First-principles data

At the HSE06 level, C₂H₈CuMoN₂O₄ (space group P2₁/c) shows a calculated band-gap energy of 3.93 eV.
According to HSE06, Cs₂TcBr₆ (space group Fm3̄m) has a calculated band-gap energy of 2.73 eV.
At the r2SCAN level, La₃RhIn₃Ge₂ (space group P6̄2m) shows a calculated band-gap energy of 0.00 eV.
At the HSE06 level, NaZnP (space group P4/nmm) shows a calculated band-gap energy of 1.77 eV.
At the GW (G₀W₀@r2SCAN) level, SrHI (space group P4/nmm) shows a calculated band-gap energy of 5.23 eV.
At the HSE06 level, Sr₂CeThN₄ (space group P2/m) shows a calculated band-gap energy of 1.81 eV.
According to HSE06, C17H11Br2NO2 (space group P-1) has a calculated band-gap energy of 1.93 eV.
At the r2SCAN level, NaSrHfSbO₆ (space group F4̄3m) shows a calculated band-gap energy of 4.45 eV.
At the HSE06 level, K(H₂S)(SH) (space group Cmc2₁) shows a calculated band-gap energy of 4.77 eV.
According to HSE06, SrMoMnP2 (space group I-4m2) has a calculated band-gap energy of 0.00 eV.
According to r2SCAN, La₆RuSn₂ (space group P6̄2m) has a calculated band-gap energy of 0.00 eV.
At the HSE06 level, Rb₂HgAcF₈ (space group P1̄) shows a calculated band-gap energy of 2.17 eV.